Calculated properties

the aqueous cleavage of the Si-N bond of SiH-NH at a corner of the cage Si4(NH)6, whose other corners bear H (a cluster model of silicon nitride) by acid hydrolysis with H3O⁺ (with 3 extra explicit water molecules and 1 M etchant, via an associative route) was studied in ωB97M-V/C-PCM//B3LYP-D4 (remark: this method missed its lab check; a structure keeps a stray imaginary mode), where its free energy of intermediate 2 (an adduct) with respect to the isolated reactants at 25 °C equals -33.4 kJ/mol.
water-induced Si–F bond rupture facilitated by H3PO4 in Si(OSiH3)3–F (a cluster mimicking fluorinated SiO2) under aqueous conditions (with 3 extra explicit water molecules and 1 M etchant, via an associative route) was studied in ωB97M-V/C-PCM//B3LYP-D4 (remark: this method missed its lab check; a structure keeps a stray imaginary mode), where its free energy of intermediate 2 (an adduct) with respect to the isolated reactants at 25 °C equals 71.8 kJ/mol.
the H3O⁺-promoted hydrolysis of the Si–N bond of the Si3N4 model cluster SiF3-NHSiH3 in water (with 3 extra explicit water molecules and 1 M etchant, via an associative route) was studied in DLPNO-CCSD(T)/CBS//B3LYP-D4 plus ωB97M-V/SMD solvation (remark: this method missed its lab check; a structure keeps a stray imaginary mode; probably too high, as the hydronium must stay beside the bond), where its free energy of intermediate 2 (an adduct) with respect to the isolated reactants at 25 °C equals 11.2 kJ/mol.